1. ScTiCN in R3m: r2SCAN magnetic moment 0.00 μB per atom
2. LuScRuPt in F4̄3m: r2SCAN formation energy ΔE_cp relative to the most competing phases 45 meV/atom, DOS at E_F 0.28 per eV per atom
3. SrGa2O4 in P6322: HSE06 theoretical minimum direct energy gap 4.45 eV, volumetric mass density 4.57 g/cm3, formation energy ΔE_cp relative to the most competing phases 91 meV/atom
4. Mg₄Al₄Si₃ in Immm: r2SCAN theoretical band-gap energy 0.00 eV